Formula & System & Theory & Result \\
\hline
Ni in place of one Si atom 4.9 Å below the Ni/Si-terminated NiSi(111) surface & axes b < a < c & rev-vdW-DF2 & signed vertical distance of Ni above the clean slab's top atoms -4.82 Å; Ni displacement from the ideal lattice site 0.21 Å; shortest Ni–Si distance 2.38 Å; r(Ni–Ni) to the nearest neighbouring Ni atom 2.44 Å; Bader charge of the nickel atom -0.10 e; maximum host-atom displacement 0.25 Å \\
single nickel solute atom on a substitutional site 3.1 Å below the (100) surface of tungsten & - & rev-vdW-DF2 & signed vertical distance of Ni above the clean slab's top atoms -3.19 Å; Ni displacement from the ideal lattice site 0.13 Å; shortest Ni–W distance 2.63 Å; Bader charge of the nickel atom -0.30 e; maximum host-atom displacement 0.06 Å \\